First-principles data

r2SCAN+rVV10 gives Ag$_{2}$ZnAlSe$_{4}$ (I-4, No. 82) an Al–Se nearest-neighbor distance of 2.39 Å, a Zn–Se nearest-neighbor distance of 2.43 Å and an Ag–Se nearest-neighbor distance of 2.60 Å.

r2SCAN+rVV10 predicts that Cs2Pb3S4 (C2/c) has a Pb–S nearest-neighbor distance of 2.65 Å and a Cs–S nearest-neighbor distance of 3.46 Å.

r2SCAN+rVV10 predicts that Tl4Y3NpS8 (R-3m) has an Y–S nearest-neighbor distance of 2.75 Å, a Np–S nearest-neighbor distance of 2.80 Å and a Tl–S nearest-neighbor distance of 3.19 Å.

r²SCAN gives SrCu3Se3 (P63/m) a Cu–Se nearest-neighbor distance of 2.42 Å and a Sr–Se nearest-neighbor distance of 3.17 Å.

r2SCAN+U predicts that Ag$_{5}$CoF$_{8}$ (I-4, No. 82) has a Co–F nearest-neighbor distance of 2.00 Å and an Ag–F nearest-neighbor distance of 2.12 Å.

r²SCAN gives TiAl (Cmcm) an Al–Al nearest-neighbor distance of 2.57 Å and a Ti–Al nearest-neighbor distance of 2.72 Å.

r²SCAN predicts that Na2TbWO4(PO4) (Ibca) has a P–O nearest-neighbor distance of 1.54 Å, a W–O nearest-neighbor distance of 1.77 Å, a Na–O nearest-neighbor distance of 2.27 Å and a Tb–O nearest-neighbor distance of 2.29 Å.

r²SCAN predicts that YMg4Co (Pmma) has a Mg–Co nearest-neighbor distance of 2.68 Å and an Y–Co nearest-neighbor distance of 2.78 Å.

r²SCAN predicts that Na3CeMn2Se6 (C2/m, no. 12) has a Mn–Se nearest-neighbor distance of 2.69 Å, a Ce–Se nearest-neighbor distance of 2.85 Å and a Na–Se nearest-neighbor distance of 2.90 Å.

r²SCAN predicts that Ca$_{2}$HfNbN$_{4}$ (P2/m, No. 10) has a Nb–N nearest-neighbor distance of 2.17 Å, a Hf–N nearest-neighbor distance of 2.22 Å and a Ca–N nearest-neighbor distance of 2.43 Å.

r²SCAN gives K2CdPH (P21/m) a Cd–H nearest-neighbor distance of 1.97 Å, a Cd–P nearest-neighbor distance of 2.64 Å and a K–H nearest-neighbor distance of 2.88 Å.

r²SCAN predicts that Rh2TiIn (Fm-3m) has a Rh–In nearest-neighbor distance of 2.72 Å and a Rh–Ti nearest-neighbor distance of 2.72 Å.

r²SCAN predicts that Sr$_{2}$Mg$_{2}$Zn$_{15}$ (R-3m, No. 166) has a Zn–Zn nearest-neighbor distance of 2.62 Å, a Mg–Mg nearest-neighbor distance of 2.78 Å and a Sr–Mg nearest-neighbor distance of 3.21 Å.

r²SCAN gives NbCoB$_{2}$ (Pnma, No. 62) a B–B nearest-neighbor distance of 1.80 Å, a Co–B nearest-neighbor distance of 2.04 Å and a Nb–B nearest-neighbor distance of 2.41 Å.

r²SCAN gives MgNiRh$_{2}$C (P4/mmm, No. 123) a Ni–C nearest-neighbor distance of 1.88 Å, a Rh–C nearest-neighbor distance of 2.02 Å and a Mg–Rh nearest-neighbor distance of 2.76 Å.

r²SCAN gives ScNi$_{2}$Au (P4/mmm, No. 123) a Ni–Au nearest-neighbor distance of 2.68 Å and a Sc–Ni nearest-neighbor distance of 2.68 Å.